At the HSE06+BSE level, AlScBi<sub>2</sub>O<sub>6</sub> (R3) (+0.75% biaxial strain parallel to (0001)) shows a refractive index at 589 nm with excitons of 2.582.
At the HSE06+BSE level, SrCaI4 (P2/m) shows a refractive index at 589 nm with excitons of 2.123.
According to HSE06+BSE, Sr<sub>2</sub>GeO<sub>4</sub> (Fddd) has a refractive index at 589 nm with excitons of 1.836.
At the HSE06+BSE level, ordered Sn<sub>0.25</sub>Si<sub>0.75</sub>O<sub>2</sub> (Pmmm) (in the unit cell of GeSi<sub>3</sub>O<sub>8</sub>) shows a refractive index at 589 nm with excitons of 1.837.
According to HSE06+BSE, BaSrGa4O8 (P-31m) has a refractive index at 589 nm with excitons of 1.923.
At the HSE06+BSE level, NaHS (R3m) shows a refractive index at 589 nm with excitons of 2.074.
At the HSE06+BSE level, LiHSe (Cc) shows a refractive index at 589 nm with excitons of 2.083.
According to HSE06+BSE, ilmenite-type ZnGeO3 (R-3) has a refractive index at 589 nm with excitons of 1.992.
At the HSE06+BSE level, ordered Sc<sub>0.5</sub>Al<sub>0.5</sub>N (Pmc2<sub>1</sub>) (+1.5% strain along [010], no Poisson relaxation) shows a refractive index at 589 nm with excitons of 2.510.
At the HSE06+BSE level, ordered Sc<sub>0.5</sub>Ga<sub>0.5</sub>N (Pmn2<sub>1</sub>) shows a refractive index at 589 nm with excitons of 2.610.
According to HSE06+BSE, AlBN2 (P-4m2) (at 7.5 GPa) has a refractive index at 589 nm with excitons of 2.266.
According to HSE06+BSE, Ca6SnO8 (Fm-3m) has a refractive index at 589 nm with excitons of 1.872.
According to HSE06+BSE, ZrBa<sub>2</sub>GeO<sub>6</sub> (Fm-3m) (in the unit cell of Ba<sub>2</sub>ZrSnO<sub>6</sub>) has a refractive index at 589 nm with excitons of 2.258.
At the HSE06+BSE level, MgSr<sub>5</sub>S<sub>6</sub> (C2/m) (+2.4% strain along [010], no Poisson relaxation) shows a refractive index at 589 nm with excitons of 2.369.
At the HSE06+BSE level, LiTl2AlF6 (Fm-3m) shows a refractive index at 589 nm with excitons of 1.935.
According to HSE06+BSE, ZrZnO<sub>3</sub> (Pnma) has a refractive index at 589 nm with excitons of 2.200.
According to HSE06+BSE, orthorhombic MgSiN<sub>2</sub> (ε<sub>biax</sub> = +2.25% in the (100) plane, all other strains zero) has a refractive index at 589 nm with excitons of 2.169.
According to HSE06+BSE, cubic perovskite MgCsCl<sub>3</sub> (1 GPa) has a refractive index at 589 nm with excitons of 1.863.
According to G0W0+BSE, monoclinic ZrO2 (P21/c) has a refractive index at 589 nm with excitons of 2.262. When it is measured, the refractive index is 2.18 (baddeleyite, at 589 nm, mean over polarisations).
According to HSE06+BSE, Ba3Br5Cl (Amm2) has a refractive index at 589 nm with excitons of 2.082.
According to HSE06+BSE, AgBS<sub>2</sub> (I-42d) has a refractive index at 589 nm with excitons of 2.846.
According to HSE06+BSE, BaCa3S4 (Cmmm) has a refractive index at 589 nm with excitons of 2.416.
According to HSE06+BSE, AlYN<sub>2</sub> (P3m1) (-1% biaxial strain parallel to (10-10)) has a refractive index at 589 nm with excitons of 2.575.
According to HSE06+BSE, AlGaBeSe<sub>4</sub> (I-4) (-1.6% biaxial strain parallel to (001)) has a refractive index at 589 nm with excitons of 2.777.